First-principles data

At the HSE06-D3(BJ)//r2SCAN+rVV10 level, the reaction Hf(SCH3)* + 3 Cl* → Hf vacancy + HfCl3(SCH3)(g) at a top Hf atom (originally bonded to 4 O and 3 Cl) on chlorinated monoclinic HfO2(-111), with 9.2 Cl per nm² (1.31 nm² cell) (remark: not checked against measurements; includes the strain of a crowded layer; may include a rearrangement of the surface) shows a desorption energy of the etching product of 2.46 eV.
According to rev-vdW-DF2//r2SCAN+rVV10, the reaction Zr(py)* + 4 F* → Zr vacancy + ZrF4(py)(g) (py = pyridine) at a top Zr atom (originally bonded to already come out onto the surface, 6.4 Å from its site, and has 6 F) on fluorinated monoclinic ZrO2(-111), with 18.0 F per nm² (in a rebuilt form of the surface, 1.33 nm² cell) (remark: not checked against measurements; includes a rearrangement of the surface; the surface has many rebuilt forms, and lower ones may exist; the surface is metastable, as it has a lower form) has a desorption energy of the etching product of 2.51 eV.
At the rev-vdW-DF2//r2SCAN+rVV10 level, the reaction Al* + 3 F* → AlF3(g) at the added Al atom (originally bonded to 5 F) on defective α-AlF$_3$(01-12) surface with one AlF$_3$ added as an ad-unit (1.92 nm² supercell) (remark: not checked against measurements) shows a desorption energy of the etching product of 2.85 eV.
According to HSE06-D3(BJ)//r2SCAN+rVV10, the reaction Al(HCOO)3* + 3 H* (on O) → Al vacancy holding 3 H + Al(HCOO)3(g) at a top Al atom (originally bonded to 3 O) on amorphous Al$_2$O$_3$ with an unpassivated surface (1.11 nm² supercell) (remark: not checked against measurements; one patch of a glass that a learned potential made) has a desorption energy of the etching product of 4.10 eV.
At the r2SCAN+rVV10 level, the reaction Ni(hfac)2* + 2 H* (on O) → Ni vacancy holding 2 H + Ni(hfac)2(g) at a top Ni atom (originally bonded to 5 O) on bare NiO(100) (1.38 nm² cell) (remark: not checked against measurements; a structure isn't fully relaxed; another spin state is close in energy; crowded by its periodic images) shows a desorption energy of the etching product of 3.37 eV.
At the ωB97M-V//r2SCAN+rVV10 level, the reaction Ba(CH3)* + F* → Ba vacancy + BaF(CH3)(g) at a top Ba atom (originally bonded to 7 F) on BaF2(111) (1.48 nm² cell) (remark: not checked against measurements) shows a desorption energy of the etching product of 5.96 eV.
According to r2SCAN+rVV10, the reaction Cu(CH3)2* → Cu vacancy + Cu(CH3)2(g) at a top Cu atom (originally bonded to 4 Cl) on CuCl2(001) (1.67 nm² cell) (remark: not checked against measurements; a lower magnetic state may exist; a state may be metastable; an electron also moves, which the equation doesn't show; its electronic state is in doubt) has a desorption energy of the etching product of 3.47 eV.
According to r2SCAN+rVV10, the reaction Ga(PEt3)* + 3 F* → Ga vacancy + GaF3(PEt3)(g) at a top Ga atom (originally bonded to 3 F and 2 O) on fluorinated β-Ga2O3(010), with 11.6 F per nm² (1.37 nm² cell) (remark: not checked against measurements; the surface is metastable, as it has a lower form) has a desorption energy of the etching product of 5.64 eV.